C4H6CuN8 (P21/c) by r2SCAN+rVV10 -> M_tot (monolayer) 1 μB per formula unit, overall nucleus-to-nucleus thickness of the 2D sheet 4.93 Å, d_interlayer (bulk) 6.29 Å, min. interlayer contact length 2.18 Å
BaSrNiGa (R3m, rhombohedral) by r2SCAN+rVV10 -> M_tot (monolayer) 0.35 μB per formula unit, overall nucleus-to-nucleus thickness of the 2D sheet 4.02 Å, single-layer strain on separation from the parent crystal 1.8 %, d_interlayer (bulk) 8.47 Å, min. interlayer contact length 4.87 Å